Calculated properties

With G0W0@ωB97X-D3(BJ)//ωB97X-D3(BJ), we obtain for gaseous WCl5(NiPr2) (name: pentachloro(diisopropylamido)tungsten) (remark: not checked against measurements) a binding energy of occupied level 25 (counted from the highest, with levels of like energy grouped) of 24.1 eV, a binding energy of occupied level 26 (counted from the highest, with levels of like energy grouped) of 24.3 eV, a binding energy of occupied level 27 (counted from the highest, with levels of like energy grouped) of 24.6 eV, a binding energy of occupied level 28 (counted from the highest, with levels of like energy grouped) of 25.1 eV, a binding energy of occupied level 29 (counted from the highest, with levels of like energy grouped) of 25.6 eV and a binding energy of occupied level 30 (counted from the highest, with levels of like energy grouped) of 28.5 eV. With G0W0@ωB97X-D3(BJ)//ωB97X-D3(BJ), we obtain for gaseous Zr(MeCp)Me(OMe) (name: methoxo(methyl)(methylcyclopentadienyl)zirconium) (remark: not checked against measurements) a binding energy of occupied level 25 (counted from the highest, with levels of like energy grouped) of 35.3 eV and a binding energy of occupied level 26 (counted from the highest, with levels of like energy grouped) of 36.1 eV.